First-principles data

lithium oxide (Li2O) (Fm-3m), Sn dopant on a Li site (Sn_{Li}), 6.25% Sn-doped / SCAN+rVV10 / net magnetic moment of the simulation cell (spin only) 1 μB / max. atomic spin moment m_s 0.328 μB
Co2Pd3Mn4 (C2/m) / r2SCAN (remark: doubtful: it includes the strain energy of another functional's geometry) / E_f -0.11 eV per atom